First-principles data

Crystal & Symmetry & Case & Theory & Result \\
\hline
monoclinic HfO$_2$ & P2$_1$/c & complex formed by an oxygen vacancy and titanium substituting for hafnium, charge 0, spin 1, on the O site with 3 Hf at a mean 2.08 Å, about C1 symmetry, nucleus: O with 4 Hf at 2.12 to 2.32 Å, 4.33 Å from the atom with the most spin & DD-PBE0 on HSE06 geometries & isotropic ¹⁷O HFCC -5.45 MHz; anisotropic ¹⁷O hyperfine coupling constant b (A∥ = a + 2b) -1.89 MHz; ¹⁷O nuclear quadrupole coupling e²Qq/h -0.89 MHz; integrated spin magnetization in the atom's Voronoi volume 0.060 electrons \\
quartz (SiO$_2$) & P3$_2$21 & complex formed by gallium substituting for silicon and boron substituting for silicon, charge -1, spin 1/2, about C1 symmetry, nucleus: O with 1 B at 1.44 Å and 1 Si at 1.60 Å, 2.3 Å from the atom with the most spin & hybrid DFT (HSE06) & isotropic ¹⁷O HFCC -17.3 MHz; anisotropic ¹⁷O hyperfine coupling constant b (A∥ = a + 2b) -12.6 MHz; ¹⁷O nuclear quadrupole coupling e²Qq/h -5.85 MHz; η$_{EFG}$ 0.17; integrated spin magnetization in the atom's Voronoi volume 0.068 electrons; PAW-sphere s spin population of the atom 0.003 electrons \\